DFT results

At the transition-state theory on optB88-vdW//r²SCAN+rVV10 (no better than guessing on published processes) level, the initial uptake of RuO4 after the inhibitor trimethoxy(phenyl)silane (100 Pa; a layer with a one-molecule gap in each cell wherever it stays) on bare TiN(100) vs. amorphous SiO2 (4.1 OH nm⁻²) (precursor partial pressure 10 Pa) (remark: r2SCAN+rVV10 missed its lab check on sticking probabilities; first steps on ideal surfaces, not a film's selectivity; one patch of a glass that a learned potential made; the limits are for a further step that takes 1 s or no time; the slab has a lower form; this approach missed its lab check on selectivity; uptake on TiN(100) may be too high) shows a lower limit of log10 of the uptake rate on TiN(100) over that on SiO2 (150 °C) of 10.1 and a upper limit of log10 of the uptake rate on TiN(100) over that on SiO2 (150 °C) of 22.2.